When the reaction ZrI* → Zr* + I* on Al-terminated D023-ZrAl3(110) is calculated with rev-vdW-DF2, the Zr–I distance in the transition state, breaking bond is 4.33 Å, the magnitude of the imaginary vibrational wavenumber at the saddle point, slab kept rigid is 21 cm-1, the net Bader charge on the adsorbate in the activated complex is -0.08 e and the ZPVE correction to the forward barrier height is -0.01 eV.